DFT results

With RPBE on rescaled r²SCAN geometries, we obtain for a free-standing wire, 0.76 nm across and running along [001], of dinickel silicide [#62] (30 atoms/cell, cell formula Ni$_{20}$Si$_{10}$, 300 K, I ∥ wire axis) (remark: not checked against measurements) a ballistic Landauer conductance of 2.33 G₀, a specific ballistic conductance G$_b$/A of 0.381 ×10¹⁵ S/m², a conductance per unit cross section relative to bulk in the ballistic limit of 0.647, a σ/σ$_{bulk}$ (same constant τ) of 0.284 and a relative contribution of the majority spin channel to the total ballistic conductance of 53 %. With PBEsol on rescaled r²SCAN geometries, we obtain for a free-standing wire, 0.83 nm across and running along [100], of triniobium aluminide [#223] (16 atoms/cell, cell formula Al$_4$Nb$_{12}$, 300 K, I ∥ wire axis) (remark: not checked against measurements; very sensitive to the Fermi level) a ballistic Landauer conductance of 2.76 G₀, a specific ballistic conductance G$_b$/A of 0.401 ×10¹⁵ S/m², a conductance per unit cross section relative to bulk in the ballistic limit of 0.414, a σ/σ$_{bulk}$ (same constant τ) of 0.292 and a relative contribution of the majority spin channel to the total ballistic conductance of 47 %. Calculations on a free-standing wire, 1.2 nm across and running along [110], of rhodium aluminide [#221] (36 atoms/cell, cell formula Al$_{18}$Rh$_{18}$, 300 K, I ∥ wire axis) with DFT-r2SCAN (remark: not checked against measurements; magnetic here, unlike the bulk, perhaps spuriously; another spin state competes) yield a ballistic conductance for a Fermi level shift of +0.2 eV of 7.91 G₀. With DFT-r2SCAN, we obtain for a free-standing wire, 0.63 nm across and running along [100], of Cu$_3$Al [#59] (transport along the wire at 300 K, repeat unit Al$_3$Cu$_8$ (11 atoms), axes chosen so that a is shorter than b) (remark: not checked against measurements) a ballistic Landauer conductance of 4.65 G₀, a specific ballistic conductance G$_b$/A of 1.14 ×10¹⁵ S/m², a conductance per unit cross section relative to bulk in the ballistic limit of 1.09 and a σ/σ$_{bulk}$ (same constant τ) of 1.02.